Simulation summary

With r2SCAN, we obtain for Ag₂TiGeO₅ (space group Cmc2₁, orthorhombic) an electron effective mass along the c axis of 0.38 m_e, a m_e* along a of 0.49 m_e and an electron effective mass along the b axis of 0.54 m_e.

With r2SCAN, we obtain for U₂SbN₂ (space group I4/mmm, tetragonal) a color coordinate L* of 72, an a* of -3, a color parameter b* of 0.00 and a chroma in the CIE L*a*b* colour space of 3.

Calculations on ScMg₆Zr (space group P4/mmm, tetragonal) with r2SCAN yield a plasma frequency ω_p of 3.05 eV, an RMS Fermi velocity of 5.33 ×10⁵ m/s, a ρ·λ of 30.6 ×10⁻¹⁶ Ω m², a minimum unscreened plasma frequency of 2.90 eV, a maximum plasma energy ħω_p of 3.13 eV and a resistivity–mean free path product along the best axis of 28.8 ×10⁻¹⁶ Ω m².

Calculations on ZrTaZn₆ (space group P4/mmm, tetragonal) with r2SCAN yield an average QTAIM atomic volume of Zr of 14.7 Å³, an average QTAIM atomic volume of Ta of 16.4 Å³ and an average QTAIM atomic volume of Zn of 15.5 Å³.

With r2SCAN, we obtain for Sc₅Mg₂Cu₂In (space group P4/mbm, tetragonal) an electron occupation of the 5p subshell per indium atom of 3.0 and a band center ε_5p − E_F of occupied In states of -1.95 eV.

Calculations on K₄PtO₄ (space group C2/m, monoclinic) with r²SCAN shifted to the HSE06 gap yield a calculated blueshift of the absorption onset from the bandgap of 0.01 eV, a direct absorption onset at α = 10 μm⁻¹ of 1.59 eV, a direct absorption coefficient at 589 nm of 1.9 per μm and an ideal solar cell efficiency for a 0.5 μm thick absorber with direct absorption only of 23.1 %.

Calculations on MgRuB (space group Cmcm, orthorhombic) with r2SCAN yield a formation energy from the elements of -0.25 eV/atom.

With r2SCAN, we obtain for CuCo₅Te₈ (space group F4̄3m, cubic) an electron occupation of the 5p subshell per tellurium atom of 4.3 and a band center ε_5p − E_F of occupied Te states of -3.58 eV.

Calculations on HfNi₉Al₂ (space group P4/mmm, tetragonal) with r2SCAN yield a V_zz(Hf) of 1.75 ×10²¹ V/m², an EFG asymmetry (Hf) of 0.00, a Hf quadrupolar coupling constant C_Q (absolute value) of 142 MHz, a highest Hf NQR frequency of 30.5 MHz, a V_zz(Al) of -0.05 ×10²¹ V/m² and an EFG asymmetry (Al) of 0.00.

Calculations on C₁₆H₁₂I₂ (space group R3̄m, rhombohedral) with r²SCAN+rVV10 shifted to the HSE06 gap yield a refractive index perpendicular to the c axis at 589 nm of 1.76 and an index of refraction along c at a wavelength of 589 nm of 2.06.

With r2SCAN, we obtain for SrAuZn2Ge (space group I4mm) an unscreened free-carrier plasma energy ħω_p of 5.42 eV, a smallest principal Drude plasma energy ħω_p of 4.88 eV, a lowest plasmon frequency of 12.42 eV, a solar absorptance α_s (opaque) of 44 %, a fraction of daylight transmitted by a 10-nm-thick film of 22 % and a width of the hyperbolic frequency range of 0.00 eV.

Calculations on CrRu2 (space group C2/m) with r2SCAN yield a plasma frequency ω_p of 3.62 eV, an RMS Fermi velocity of 2.95 ×10⁵ m/s, a ρ·λ of 12.0 ×10⁻¹⁶ Ω m², a minimum unscreened plasma frequency of 2.94 eV, a maximum plasma energy ħω_p of 4.44 eV and a resistivity–mean free path product along the best axis of 8.59 ×10⁻¹⁶ Ω m².